formula  case  functional  remark  result
native-oxide model for ruthenium consisting of a disordered RuO₂ layer on Ru(0001) with 3.8 OH per square nanometre  reaction RuCp2 → Ru(C5H5)* + C5H5* (RuCp2 = bis(cyclopentadienyl)ruthenium), in-plane cell area 1.57 nm², pressure of the gas 10 Pa  transition-state theory on rev-vdW-DF2//r2SCAN+rVV10  this method missed its lab check on sticking probabilities; a lower path may exist; a structure isn't fully relaxed; its electronic state is in doubt; one patch of a glass that a learned potential made; the saddle may be that of another motion  Arrhenius E_a of the reaction from the adsorbed state at 250 °C 1.59 eV; log10 of the forward rate constant from the adsorbed state (s⁻¹) at 250 °C -1.6; lg(k_rev/s⁻¹), T = 250 °C 4.9; base-10 logarithm of the per-site forward rate in s⁻¹ at 250 °C, assuming no reverse reaction -6.6
Mo (110), bare  bis(cyclopentadienyl)cobalt adsorbed, in-plane cell area 1.12 nm², pressure of the gas 10 Pa  transition-state theory on rev-vdW-DF2//r2SCAN+rVV10  this method missed its lab check on desorption; crowded by its periodic images; the adsorbed molecule has a nearly broken bond  log10 of the equilibrium fractional coverage of the molecular (non-dissociated) precursor state at 250 °C, ignoring its reactions 0.0
(2×2)-O/Ru(0001) with 1/4 ML of O at hcp sites  reaction HfCl4 → HfCl3* + Cl* at a full inhibitor layer of aniline (bound by aniline → C6H6N* + ½ H2; 4.0 per nm²), less one molecule per cell,, 1.76 nm² supercell  rev-vdW-DF2//r2SCAN+rVV10  not checked against measurements  reaction energy with the products still adsorbed, referenced to the separated reactants -2.22 eV
W (110), bare  tris(tert-butoxy)(hydroxy)silane adsorbed on a full inhibitor layer of butanethiol (bound by BuSH → C4H9S* + ½ H2; 6.1 per nm²), 1.48 nm² supercell  r2SCAN+rVV10  -  closest H···H contact between the adsorbed molecule and the inhibitor layer 1.90 Å; h(Si) of the precursor above the uppermost heavy atom of the unperturbed layer 3.1 Å; Bader net charge of the adsorbate 0.00 e
Si(100)-(2×1), with one NH2 and one H on each dimer, and every NH2 on the same side of the row  reaction N-H* + Ru(EtCp)2 → N-Ru(EtCp)* + EtCpH (Ru(EtCp)2 = bis(ethylcyclopentadienyl)ruthenium) at a full inhibitor layer of butanethiol (bound by BuSH + NH2* → C4H9S* + NH3; 3.4 per nm²), less one molecule per cell,, 1.18 nm² cell, gas at 10 Pa  transition-state theory on rev-vdW-DF2//r2SCAN+rVV10  not checked against measurements; crowded by its periodic images; with estimated vibrations  common logarithm of the net per-site reaction rate in s⁻¹ at 150 °C, competition from other reactions ignored -30.8; common logarithm of the net per-site reaction rate in s⁻¹ at 250 °C, competition from other reactions ignored -25.5; common logarithm of the net per-site reaction rate in s⁻¹ at 350 °C, competition from other reactions ignored -21.9
amorphous WO₃ slab with a surface OH density of 4.1 per nm², modeling the native oxide on tungsten  reaction C2H5O* + H2 → EtOH + H* at a full inhibitor layer of ethanol (bound by EtOH + OH* → C2H5O* + H2O; 3.4 per nm²), in-plane cell area 1.46 nm², pressure of the gas 10 Pa  transition-state theory on rev-vdW-DF2//r2SCAN+rVV10  r2SCAN+rVV10 missed its lab check on layers' densities and losses; one patch of a glass that a learned potential made; the loss may only thin the layer  common logarithm of the net per-site reaction rate in s⁻¹ at 150 °C, competition from other reactions ignored -20.3; common logarithm of the net per-site reaction rate in s⁻¹ at 250 °C, competition from other reactions ignored -15.9; common logarithm of the net per-site reaction rate in s⁻¹ at 350 °C, competition from other reactions ignored -13.0; common logarithm of the net per-site reaction rate in s⁻¹ at 450 °C, competition from other reactions ignored -10.8
Cu(100) with 0.5 ML Cl in fourfold hollows, c(2×2)  HfCl4 adsorbed, 1.01 nm² supercell  r2SCAN+rVV10  -  shift in the slab cell's dipole moment caused by adsorption (positive end towards vacuum counted as positive) -0.08 e Å; work function change upon adsorption 0.15 eV; adsorption-energy ZPE correction 0.01 eV; harmonic-limit adsorption entropy at 250 °C, 1 bar -157 J/(mol K)
TiN(100) (clean surface)  reaction Y(MeCp)3 → C18H20Y* + H* (by C-H scission, on the surface's metal atoms; Y(MeCp)3 = tris(methylcyclopentadienyl)yttrium) at a full inhibitor layer of aniline (bound by aniline → C6H6N* + ½ H2; 4.5 per nm²), 1.78 nm² supercell  r2SCAN+rVV10  not checked against measurements; a product has no bond to the surface, and might desorb; other bonds change too  reaction energy with the products still adsorbed, referenced to the separated reactants 1.14 eV